Calculated properties

BEEF-vdW gives a Ga-for-Sn substitution in CaF6Sn in No. 225 (site fraction 1/4) (remark: doubtful: it includes the strain energy of another functional's geometry) a ΔE_sub of 3.03 eV.
PET-OMAD-S (machine-learned potential) predicts that Sn2Ti(010) in No. 70 (thickness t = 7.3 Å) has a specific surface energy of 1.06 J m⁻².
LDA gives BiTeU(100) in No. 129 (thickness t = 10.9 Å) a calculated band gap of 0.00 eV.
HSE predicts that Ge3N4O3Y2 in No. 113 has an a-axis lattice constant of 7.836 angstrom, a lattice parameter c of 5.071 angstrom, a ρ of 5.329 g/cm^3, an average distance from each atom to its closest neighbor of 1.891 angstrom and a smallest interatomic separation of 1.766 angstrom.
LDA gives CdPb4S5(001) in No. 87 (thickness t = 11.7 Å) (remark: doubtful: it includes the strain energy of another functional's geometry) a specific surface energy of 0.26 J m⁻².
When HgSe (F-43m) is measured, the electron mass is 0.03 m_e (density-of-states). r²SCAN+D3(BJ) gives HgSe in No. 62 an electron effective mass m* of 0.14 m_e.
GGA-PBEsol predicts that a neutral Au antisite on the Y site in Au3Ga4PdY2 in No. 115 (30-atom supercell, referenced to the pure elements) has an E_form of 3.36 eV.
GGA-PBEsol predicts that a neutral Li interstitial in AmOCl in P4/nmm (24-atom cell) has a maximum host-atom displacement Δr_max of 0.077 angstrom.
HSE gives an Ag-for-Ga substitution in rhombohedral GaLaO3 in No. 167 (site fraction 1/8) an a-axis lattice constant of 5.566 angstrom, a lattice parameter c of 13.39 angstrom, a mean dopant-site bond length (CN = 6) of 2.113 angstrom and a change in average atomic volume of 2.001 %.
GGA-PBEsol gives a neutral C monovacancy (site 6 of 7) in C7GeSi6Sn2 in No. 160 (48-atom supercell, referenced to the pure elements) an E_form of 3.29 eV.
r²SCANh gives hexagonal YGaO3 in P63cm a calculated largest Eg near the Fermi energy of 4.588 eV and a calculated electronic gap between occupied and empty levels of 4.588 eV.
r²SCAN+D3(BJ) gives Ga2SrZn in No. 63 an average volume per atom of 20.7 Å³/atom.
GGA-PBEsol gives Ag7AlAuGeSb in No. 8 a speed of sound (longitudinal, polycrystalline) of 3.695 km/s, a polycrystalline transverse sound velocity of 1.510 km/s and a Debye temperature ΘD from the average sound velocity of 196.6 K.
HSE predicts that a Si-for-Ga substitution (next to 4 P) in As3Ga8P3Sb2 in No. 38 (site fraction 1/16) has a calculated largest Eg near the Fermi energy of 0.655 eV and a calculated electronic gap between occupied and empty levels of 0.000 eV.
MACE-MPA-0+D3(BJ) (machine-learned potential) predicts that a neutral In monovacancy (site 3 of 3) in Ga5In3Se7Te in No. 156 (48-atom supercell, referenced to the pure elements) has an E_form of 1.91 eV.
LDA gives a Te-for-Al substitution in Rh2O3(II)-type Al2O3 (site fraction 1/16) (remark: doubtful: it includes the strain energy of another functional's geometry) a ΔE_sub of 9.98 eV.
MACE-MPA-0 (machine-learned potential) gives CoFe3Mn in No. 8 a Voigt–Reuss–Hill shear modulus of 79.57 GPa, an E_Hill of 203.2 GPa, a Hill-averaged Poisson ratio of 0.277, a speed of sound (longitudinal, polycrystalline) of 5.648 km/s, a polycrystalline transverse sound velocity of 3.138 km/s and a Debye temperature ΘD from the average sound velocity of 460.1 K.
SG4 gives a neutral Nb monovacancy in C3NbTa2 in No. 164 (48-atom supercell, referenced to the pure elements) (remark: doubtful: it includes the strain energy of another functional's geometry) an E_form of 5.21 eV.
HSE06+D3 predicts that a free-standing 2D crystal of PdSe4Sn in No. 12 (4-layer) has a calculated minimum direct band gap of 1.219 eV.
r²SCAN predicts that Cu substituting for Ag in HfPd6Ag in P4/mmm (1 in 4) has an electronic density of states near the Fermi level (within about 0.4 eV) of 0.745 states/eV per atom.
HSE12s predicts that the (010) surface of K2VCl3F in Immm (12.2 Å film) (remark: not the ground state) has a net magnetization of 0.43 μ_B/atom.
r²SCAN gives HoS2Tl in No. 166 (remark: not the ground state) an average volume per atom of 25.9 Å³/atom.
GGA-PBEsol gives CoGaZr4(110) in No. 124 (thickness t = 9.2 Å) a calculated band gap of 0.00 eV.
EV93 gives AgInSr(10-10) in No. 189 (thickness t = 20.2 Å) a calculated band gap of 0.00 eV.